Calculations on cubic Ca3PbSe4 in Pm-3m, cubic with r²SCAN (remark: doubtful: it includes the strain energy of another functional's geometry) yield a ΔH_mix relative to CaSe (Fm-3m) and PbSe (Fm-3m) of 8.507 meV atom⁻¹.